Q: What does PBE give for PbMnO$_{3}$ (space group P6$_{3}$/mmc, No. 194)?
A: The lowest q = 0 optical phonon frequency ν$_{opt}$ (minus sign if imaginary) is -98.13 cm^-1.

Task: estimate the PET-MAD-S 1.6 (machine-learned potential) result for Ga$_{4}$AlN$_{5}$ (space group R3m, No. 160).
Answer: lowest q = 0 optical phonon frequency ν$_{opt}$ (minus sign if imaginary) 91.99 cm^-1